DFT results

slab of GaN(0001) passivated with NH2 on ¾ of its uppermost Ga atoms and NH3 on the remaining ¼, after one-for-one replacement of NH2 by Br to a coverage of 8.6 Br/nm², 1.05 nm² slab cell / rev-vdW-DF2//r2SCAN+rVV10 (remark: a rebuilt layer, which a real surface needn't reach; the polar slab has an unscreened field) / ΔE_vac vs. the unmodified surface (referenced to the potential deep in the slab): 2.48 eV
rearranged fluorinated (-111)-oriented monoclinic HfO2 surface with F, after adsorption of 3.1 × 10¹⁴ HF molecules/cm², 1.31 nm² slab cell / r2SCAN+rVV10 (remark: a rebuilt layer, which a real surface needn't reach) / ΔE_vac vs. the unmodified surface (referenced to the potential deep in the slab): -0.92 eV
fluorinated MgO(111) (13.1 nm⁻² bridging F) after adsorption of 8.7 nm⁻² HF, 0.92 nm² slab cell / RPBE//r2SCAN+rVV10 (remark: a rebuilt layer, which a real surface needn't reach) / ΔE_vac vs. the unmodified surface (referenced to the potential deep in the slab): -1.32 eV
Si(111)-(2×2) with adatoms and rest atoms, originally bare, with an adsorbed HF density of 7.8 nm⁻², 1.53 nm² slab cell / r2SCAN+rVV10 (remark: a rebuilt layer, which a real surface needn't reach; this method missed its lab check on level shifts) / ΔE_vac vs. the unmodified surface (referenced to the potential deep in the slab): 0.95 eV
bare SrO-terminated tetragonal SrTiO3(001) after adsorption of 0.8 HBr per nm², 1.21 nm² slab cell / RPBE//r2SCAN+rVV10 / ΔE_vac vs. the unmodified surface (referenced to the potential deep in the slab): 1.23 eV
Ge(100)(2×1)-H (one H atop each dimer atom) with 3.1 Br per nm² substituted for H, 1.28 nm² slab cell / HSE06//r2SCAN+rVV10 (remark: r2SCAN+rVV10 missed its lab check on level shifts) / ΔE_vac vs. the unmodified surface (referenced to the potential deep in the slab): 0.97 eV
4H-polytype SiC(000-1) with a single H on each top C atom, after it has adsorbed 3.1 HCl per nm², 0.98 nm² slab cell / HSE06//r2SCAN+rVV10 (remark: a rebuilt layer, which a real surface needn't reach; on the hexagonally stacked one of this polytype's two terraces; r2SCAN+rVV10 missed its lab check on level shifts) / ΔE_vac vs. the unmodified surface (referenced to the potential deep in the slab): 0.92 eV